Task: estimate the HISS result for the (0001) facet of Ni3 Ta1 [No. 166] (film thickness 19.2 Å).
Answer: N(E) within ~0.2 eV of EF 0.249 states/eV per atom

Q: What does r2SCAN+rVV10 give for the (11-20) facet of Al5 Cu1 Ni2 [No. 160] (film thickness 6.9 Å)?
A: The N(E) within ~0.2 eV of EF is 0.531 states/eV per atom.

Task: estimate the GGA-PBEsol result for BaCuSi [P-6m2].
Answer: N(E) within ~0.2 eV of EF 0.756 states/eV per atom and avg. Fermi velocity vF 3.812 10⁵ m/s

Q: What does rVV10 give for the (110) facet of Mg2 Rh1 [No. 139] (film thickness 8.9 Å) (remark: doubtful)?
A: The N(E) within ~0.2 eV of EF is 0.487 states/eV per atom.

Task: estimate the LDA result for the (100) facet of Au2 Cu8 Si1 [No. 12] (film thickness 6.3 Å).
Answer: N(E) within ~0.2 eV of EF 0.362 states/eV per atom

Q: What does LDA give for Pd1 Pt2 Sn6 [No. 164]?
A: The N(E) within ~0.2 eV of EF is 0.350 states/eV per atom.

Task: estimate the r²SCAN result for the (0001) facet of N2 Zr3 [No. 167] (film thickness 10.4 Å).
Answer: N(E) within ~0.2 eV of EF 0.658 states/eV per atom

Q: What does optPBE-vdW give for the (001) facet of B3 Nb1 Sc1 [No. 63] (film thickness 10.9 Å)?
A: The N(E) within ~0.2 eV of EF is 0.419 states/eV per atom.